Simulation summary

Compound  Symmetry  Theory  Ionization energy [eV]
Cu2P7(1 1 -2) slab  #12  r²SCAN  5.09